With r2SCAN, we obtain for the (110) surface of B2 IrY in Pm-3m (terminated by IrY over IrY) a γ_surf of 1.54 J/m2.
With HSE06, we obtain for a zinc atom occupying a gallium lattice site (ZnGa) in cubic GaSb a M_tot (q = -1) of 0 μB.
With r2SCAN, we obtain for the (100) surface of Ca2O8Rh3 in C2/m (terminated by Ca over 4 O) an occupied surface-state energy relative to the VBM of 0.17 eV and a scalar surface stress ½ Tr f (positive if tensile) of -1.7 N/m.
With r²SCAN+U+rVV10, we obtain for H2O3V in C2/c a μ_0M_s of 0.23 T.
With r²SCAN+rVV10 with HSE06 band edges, we obtain for a titanium atom occupying a tantalum lattice site (TiTa) in Cu3S8Ta2Tl3 in C2 (in the growth that favours it most) (remark: further charges may be stable) a formation energy for E_F in the middle of the band gap of -0.02 eV.
With HSE06, we obtain for a manganese atom occupying a vanadium lattice site (Mn_V) in O9Se2V2 in P21/c (site 4e at 0.04 0.17 0.43) (remark: further charges may be stable) a donor level (+1/0) above E_v of 0.21 eV, a donor level (+1/0) below E_c of 3.10 eV, an acceptor level (0/-1) above E_v of 1.67 eV and an acceptor level (0/-1) below E_c of 1.63 eV.
With r²SCAN with HSE06 band edges, we obtain for antisite indium on the silicon sublattice (InSi) in In2O7Si2 in C2/m a zero-phonon line for electron capture in charge state 0 of 3.25 eV, an E_rel (e⁻ capture at q = 0) of 1.28 eV, a mean phonon energy ħω for electron capture at q = 0 of 55 meV, a HR factor S, lower limit (e⁻ capture, charge state 0) of 23.2, a classical energy barrier to non-radiative electron capture by the defect in charge state 0 of 0.76 eV and a luminescence peak if a centre of charge 0 captures an electron radiatively of 1.97 eV.
With r²SCAN with HSE06 band edges, we obtain for Fe on Cu's site in Cu3GaAl2Se6 in C2 (site 2a at 0 0 0, in the growth that favours it most) a formation energy at the VBM for charge state +1 of -0.31 eV, a formation energy at the VBM for charge state 0 of 0.74 eV and a formation energy at the VBM for charge state -1 of 3.39 eV.